r2SCAN ΔSCF gives the (Si$_\text{Hf}$ + v$_\text{O}$) complex in tetragonal HfSiO$_4$ (I4$_1$/amd) (charge +2, atom: Hf with 7 O at 2.01 to 2.43 Å, 2.2 Å from the defect) (remark: such values missed their lab check, which had only other elements; the frozen core may make Hf's shifts 10 to 20% too large) a core-level Hf 4f binding-energy shift (relative to the perfect crystal) of 0.91 eV, an initial-state part of the Hf 4f shift (relative to the perfect crystal) of 0.90 eV and a final-state (screening) part of the Hf 4f shift (relative to the perfect crystal) of 0.01 eV.

HSE06 ΔSCF gives a Hf atom (bonded to 4 O at 2.04 to 2.15 Å and 2 N at 2.37 to 2.41 Å; 3.1 Å from the defect's centre; 0.9 Å into the amorphous HfO2 from the interface at the N face (000-1) of GaN) at an N dangling bond (backed by three Ga) (charge 0; spin moment 1 μB; 1.2 Å into the GaN from the interface at the N face (000-1) of GaN) in a stack of HfO$_2$ layer on the (0001) surface of GaN (remark: atoms' shifts narrowly missed their lab check; one small model of the interface; the mean of any spin-split line; the frozen core made Hf's shifts 21% too large in test molecules) a core-level Hf 4f binding-energy shift (relative to the same atom without the defect) of -0.01 eV.

PBEsol ΔSCF on HSE06 geometries gives a Hf atom (bonded to 6 O at 2.02 to 2.32 Å and 2 F at 2.14 to 2.50 Å; bonded to the added F; 0.2 Å into the amorphous HfO2 from the interface) at an O vacancy with added 2 F (charge 0; 0.2 Å into the amorphous HfO2 from the interface) in a stack of HfO$_2$ on InGa$_3$Zn$_2$O$_8$ (both amorphous) (remark: atoms' shifts narrowly missed their lab check; one small model of the interface; includes a wider rearrangement of the stack; a lower structure may be missing; the frozen core made Hf's shifts 21% too large in test molecules) a core-level Hf 4f binding-energy shift (relative to the same atom without the defect) of 0.43 eV, an initial-state part of the Hf 4f shift (relative to the same atom without the defect) of 0.41 eV and a final-state (screening) part of the Hf 4f shift (relative to the same atom without the defect) of 0.02 eV.

PBEsol ΔSCF on r2SCAN geometries predicts that a Hf atom (bonded to 5 O at 2.01 to 2.20 Å and 1 Ti at 3.43 Å; 2.5 Å from the defect's centre; 2.8 Å into the orthorhombic Hf0.5Zr0.5O2 from the electrode's outer plane that the polarization points away from) at an O vacancy (1.4 Å outside the electrode's outer plane that the polarization points away from) in a stack of TiN(111)/orthorhombic Hf$_{0.5}$Zr$_{0.5}$O$_2$/TiN(111) stack (remark: atoms' shifts narrowly missed their lab check; one small model of the interface; the stack's own moments are left out; without the defect, a final state screened by an electron from the metal, up to 1 eV under the poorly screened one; a final state screened by an electron from the metal, up to 1 eV under the poorly screened one; the frozen core made Hf's shifts 21% too large in test molecules) has a core-level Hf 4f binding-energy shift (relative to the same atom without the defect) of -0.30 eV, an initial-state part of the Hf 4f shift (relative to the same atom without the defect) of -0.26 eV and a final-state (screening) part of the Hf 4f shift (relative to the same atom without the defect) of -0.04 eV.